DFT results

formula & symmetry & case & method & remark & result \\
\hline
quartz (silica) & P3$_{2}$21 & substitutional palladium on the silicon site, spin magnetic moments of 1 and 2 μB in charge states +1 and 0, respectively & hybrid DFT (HSE06) & the spin is unsure; a lower state was found; such energies were too low in their lab check & classical (Franck-Condon) emission energy for radiative electron capture at charge +1 5.77 eV; Franck-Condon photoionization energy for hole release from charge +1 2.05 eV \\
3C-silicon carbide & F$\bar{4}$3m & substitutional gold on the carbon site, +3 charge state, 1 × 10²⁰ defects per cm³, excluding phonon scattering by free carriers & r2SCAN + T-matrix and Boltzmann transport & this method missed its lab check on dopants that give free carriers; the defect's scattering is probably a little low & lattice thermal conductivity reduction at 300 K 68 %; 300 K thermal resistivity rise due to defects 4.3 m K/kW \\